{"formula": "V_O defect in the interface region of Al2O3 on Al0.25Ga0.75N(0001)", "case": "0.8 Å into amorphous Al2O3 from interface 1, Ga face (0001) of Al0.25Ga0.75N against Al2O3, site bonded to 2 Al + 1 Ga", "xc": "HSE06", "remark": "one site in one model; a metastable level; this method missed its lab check; includes rebonding", "vertical level above valence band of Al0.25Ga0.75N (charge +1 to 0) [eV]": 3.59, "relaxation energy after the vertical transition (charge +1 to 0) [eV]": 1.27, "vertical level above valence band of Al0.25Ga0.75N (charge 0 to +1) [eV]": 0.75, "relaxation energy after the vertical transition (charge 0 to +1) [eV]": 1.57, "mass-weighted displacement ΔQ between the charge states (+1/0) [amu^½ Å]": 4.1}